Computed values

Q: What does HSE06+D3(BJ) give for mercury sulfide (space group Pmn21, no. 31)?
A: The calculated widest gap near the Fermi level is 1.238 eV and the calculated gap between filled and empty levels is 1.238 eV.
Experiment gives HgS (phase not stated) a band gap of 2.0 eV (pigment vermilion).

Q: What does r2SCAN+rVV10 give for Zr2Ni2In (space group Cmmm, no. 65)?
A: The energy of formation is -0.52 eV per atom.

Q: What does r2SCAN+D3(BJ)-ATM give for the BeCdSe2 (010) surface (space group Pmc21, no. 26) (13.9 Å slab)?
A: The electron affinity is 3.44 eV.

Task: estimate the r2SCAN result for a neutral iridium vacancy defect (next to 6 Ir, 4 Sc and 4 Ti) in Sc3TiIr4 (space group P4/mmm, no. 123) (supercell of 32 atoms).
Answer: density of states within about 0.4 eV of the Fermi level 0.454 states/eV per atom

Q: What does HSE06 give for NbWCr2 (space group P4/mmm)?
A: The density of states within about 0.4 eV of the Fermi level is 0.528 states/eV per atom.

Q: What does r2SCAN+SOC give for neutral antisite platinum on the yttrium sublattice in YRhPtSi2 (space group P4/nmm, no. 129) (40-atom host supercell, chemical potentials taken from the elemental phases)?
A: The defect formation energy is 4.10 eV.

Task: estimate the PBEsol result for a neutral Cd vacancy (site 3 of 5) in Cd5Zn2S7 (space group Cm) (28-atom cell, from the pure elements) (remark: doubtful: it relaxed to a cell whose proportions differ from the given one's by over 8%).
Answer: defect formation energy 3.90 eV

Task: estimate the PET-OMAD-S (machine-learned potential) result for Ti3RuPd4 (space group P4/mmm).
Answer: lowest optical phonon at the zone centre (negative if imaginary) 69.57 cm⁻¹